First-principles data

silicon telluride, atomically thin sheet; GGA-PBEsol (remark: doubtful); work function: 4.7 eV
Re2SSeTe2 (space group P-1), sheet, 1 layer; optB88-vdW (remark: doubtful: it includes the strain energy of another functional's geometry); formation energy: -0.2 eV/atom
YbZnPb (space group P63mc), (10-10) surface, 16.3 Å film; GGA-PBEsol; surface energy: 1.1 J/m2
MgRu2B2 (space group P4/mbm), Co substituting for Ru, 1 in 12; HSE; density of states within about 0.4 eV of the Fermi level: 0.202 states/eV per atom
V2W (space group P-3m1), (10-10) surface, 3.7 Å film; PBEsol+DMFT; largest lasting moment of a d shell in the paramagnet: 0.306 μB; largest instantaneous moment of a d shell: 1.886 μB; mass enhancement of the quasiparticles: 1.226
Mg4Nb4FeRu3Ni4 (space group #215); LDA (VWN) (remark: doubtful: it includes the strain energy of another functional's geometry); energy of mixing from MgNbRuNi and MgNbFeNi in the F-43m structure: 1.836 meV/atom
Bi3InTe6 (space group #36), neutral vacant bismuth site (site 1 of 2), 40-atom cell, chemical potentials of the pure elements; HSE (remark: doubtful: it includes the strain energy of another functional's geometry); formation energy: 1.4 eV
Zr2O2TeS (space group Imma); rev-vdW-DF2; formation energy: -2.5 eV/atom